Q: What does PET-OMat-S (machine-learned potential) give for VFeO3 (space group R3) (remark: without LO-TO splitting)?
A: The highest phonon wavenumber at q = 0 (without LO–TO splitting) is 755 cm-1.

Task: estimate the SCAN result for B2 AuMg (space group Pm-3m) (+3.6% uniaxial strain along [001]) (remark: without LO-TO splitting).
Answer: highest phonon wavenumber at q = 0 (without LO–TO splitting) 216 cm-1